crystal  symmetry  case  functional  result  measured
4Hc-TaSe2  P6_3mc  biaxial ε_∥ = +0.5%, (0001) plane  rev-vdW-DF2  theoretical band gap 0.00 eV  unstrained TaSe2 (2H, P63/mmc): band gap 0 eV (a metal, no gap)
Al5Ag2Ti  I4/mmm  constrained to the TiCo2Al5 lattice  GGA-PBEsol  elastic constant C33 254.8 GPa; elastic constant C44 133.1 GPa; Poisson's ratio (Hill average) 0.326; longitudinal speed of sound in a polycrystal 7.274 km/s; transverse speed of sound in a polycrystal 3.697 km/s; elastic Debye temperature 518.4 K  -